First-principles data

wurtzite AlN with Ca on 8.33% of the cation sites and Si on 8.33% of the cation sites, stress-free, one quasi-random Al40Ca4Si4N48 cell, single domain by PBEsol (remark: not checked against measurements) -> elastic constant C11 331 GPa, elastic constant C12 128 GPa, elastic constant C13 109 GPa, elastic constant C33 307 GPa, elastic constant C44 95 GPa
W on In's site with added H near the interface of amorphous Al2O3 on bixbyite In2O3(001), 0.9 Å into the bixbyite In2O3 from interface 1 by HSE06 (remark: one site in one model; the passivant doesn't stay bonded at the defect; its depth differs with its charge) -> net spin moment (charge state +3) 1 μB, largest Hirshfeld spin of one atom, on W (charge state +3) 0.75 μB
an isolated pair of neutral Si and Ta atoms, lowest electronic state found, classical scattering by the repulsive part of the potential, by centre-of-mass energy by scalar-relativistic r2SCAN (remark: not checked against measurements) -> momentum-transfer cross section (at 100 eV) 3.91 Å², momentum-transfer cross section (at 300 eV) 2.41 Å², momentum-transfer cross section (at 1000 eV) 1.24 Å², momentum-transfer cross section (at 3000 eV) 0.631 Å²
cyclo-CCHCH(O)CHCHCH_ads at the Ir(111) surface by rev-vdW-DF2 (remark: this method missed its lab check) -> formation energy (against H2O(g), CH4(g) and H2(g)) 6.07 eV
methylated a-SiO2 (SiOCH model) with 2.8 Si-CH3 and 1.4 OH per nm², bis(ethylcyclopentadienyl)ruthenium adsorbed on a full inhibitor layer of (dimethylamino)trimethylsilane (bound by SiMe3(NMe2) + H* → SiC3H9* + C2H7N; 0.7 per nm²), supercell area of 1.45 nm² by transition-state theory on r2SCAN+rVV10 (remark: not checked against measurements; one patch of a glass that a learned potential made; the slab may have a lower form; with estimated vibrations) -> Arrhenius activation energy of molecular desorption (250 °C) 0.61 eV, log10 of the prefactor of molecular desorption in s⁻¹ (250 °C) 18.2, log10 of the rate constant of molecular desorption in s⁻¹ (150 °C) 10.9, log10 of the rate constant of molecular desorption in s⁻¹ (250 °C) 12.4
gas-phase dissociative ionization e⁻ + SnEt3 → SnEt2 + C2H5⁺ + 2 e⁻ by CCSD(T)//ωB97X-D3(BJ) (remark: not checked against measurements) -> thermochemical threshold energy at 0 K 9.63 eV
gaseous In(NMe2)(OH)2 by PBE0-D3(BJ) -> dipole moment 0.47 D, HOMO energy -6.19 eV, calculated HOMO-LUMO gap 4.59 eV, zero-point energy 281.2 kJ/mol, standard entropy at 298 K 413 J/(mol K), harmonic wavenumber of the strongest infrared band 2970 cm-1
gas-phase dissociative electron attachment e⁻ + TiCp(NMe2) → TiCp + NMe2⁻ by r2SCAN-D4//ωB97X-D3(BJ) (remark: not checked against measurements; a ground state's spin is unsure) -> thermochemical threshold energy at 0 K 3.20 eV
BaAl2Si2 [Cmcm], r²SCAN meta-GGA geometry, axes labelled b, c, a from longest to shortest by PBEsol + Boltzmann transport with a constant relaxation time (remark: the same calculation in r2SCAN missed its lab check on Hall coefficients for a constant mean free path) -> ordinary weak-field Hall coefficient at 295 K (negative if electron-like) (field along a) 4.56 ×10⁻¹⁰ m³/C, ordinary weak-field Hall coefficient at 295 K (negative if electron-like) (field along b) -18.2 ×10⁻¹⁰ m³/C, ordinary weak-field Hall coefficient at 295 K (negative if electron-like) (field along c) -2.81 ×10⁻¹⁰ m³/C, ordinary weak-field Hall coefficient at 295 K (negative if electron-like) (averaged over directions) -5.48 ×10⁻¹⁰ m³/C
Si2N2O [Cmc21], N on O's site next to a vacancy of O, charge +2, spin 1/2, about Cs symmetry, nucleus: Si with 4 N at 1.68 to 1.75 Å, 1.68 Å from the atom with the most spin, mean of 2 alike by HSE06 (remark: the isotropic part lacks core polarization) -> isotropic ²⁹Si hyperfine coupling a 34.0 MHz, axial ²⁹Si hyperfine coupling b (A∥ = a + 2b) -1.05 MHz
low-density amorphous InGaZnO4 (4.75 g/cm³), Ga atom (bonded to 4 O; 3.92 Å from the defect) at an O vacancy (charge 0; the missing O was bonded to 1 Ga and 2 Zn; nearest metals Ga at 1.5 Å, Zn at 1.7 Å, Zn at 2.8 Å, In at 3.1 Å and Ga at 3.6 Å) by r2SCAN (remark: such values missed their lab check; a learned potential made the glass) -> quadrupole coupling C_Q of ⁷¹Ga 32.3 MHz, field-gradient asymmetry η 0.37
a-InGaZnO (In:Ga:Zn = 5:1:3), O atom (bonded to 2 In and 3 Zn; 2.96 Å from the defect) at an O vacancy holding one H (charge +1; as H on metal; the missing O was bonded to 3 In and 1 Zn; nearest metals In at 2.0 Å, In at 2.4 Å, In at 2.5 Å, Zn at 2.9 Å and In at 3.4 Å) by HSE06 on r2SCAN geometries (remark: such values missed their lab check; a learned potential made the glass; the structure isn't a minimum in HSE06) -> quadrupole coupling C_Q of ¹⁷O -1.87 MHz
indium zinc oxide (amorphous, 1 In per 1 Zn), O atom (bonded to 2 In and 2 Zn; 3.52 Å from the defect) at interstitial H (charge -1; as a hydroxyl; nearest metals Zn at 2.5 Å, In at 2.6 Å, In at 2.7 Å, Zn at 2.8 Å and In at 2.8 Å) by LAK on r2SCAN geometries (remark: such values missed their lab check; a learned potential made the glass; it may ionize in a larger cell; metals trap two of the electrons, and in HSE06 such forms are almost never as stable as charge +1; includes a lasting rearrangement of the glass; the sign means little, as η is near 1) -> quadrupole coupling C_Q of ¹⁷O 2.69 MHz
Mo(110) with half a monolayer of O adsorbed at three-fold hollows in a (2×1) pattern, C atom (bonded to 2 H and 2 C; one of 2 alike) of intact adsorbed (benzene)(1,3-cyclohexadiene)ruthenium, adsorbate coverage of 0.89 per nm² by PBEsol ΔSCF on r2SCAN+rVV10 geometries (remark: not checked against measurements; partly dissociated, with a bond stretched by over 18%; at best metastable, as a reacted form is lower; the hole is probably overscreened in this small cell; a charge-transfer final state, so the main line may lie higher) -> core-level C 1s binding-energy shift (relative to C bonded to 2 H and 2 C in gaseous Ru(C6H6)(chd), after adding the adsorbate-free surface's work function) 0.35 eV
bare NiAl(110), F atom (bonded to C; one of 2 alike) of intact adsorbed CF2, coverage 1.08 per nm² by PBEsol ΔSCF on r2SCAN+rVV10 geometries (remark: not checked against measurements; at best metastable, as a reacted form is lower) -> core-level F 1s binding-energy shift (relative to F bonded to C in gaseous CF2, after adding the adsorbate-free surface's work function) -3.88 eV
zinc-blende boron monoarsenide, C-for-B substitution (CB), defects of charge +1 at 1 × 10²⁰ cm⁻³, no scattering by free electrons or holes by r2SCAN + T-matrix and Boltzmann transport (remark: this method missed its lab check on dopants that give free carriers) -> lattice thermal conductivity at 300 K (free paths limited by boundaries to 20 nm) 23.9 W/(m K), lattice thermal conductivity at 300 K (free paths limited by boundaries to 100 nm) 98.5 W/(m K), lattice thermal conductivity at 300 K (free paths limited by boundaries to 1000 nm) 393 W/(m K)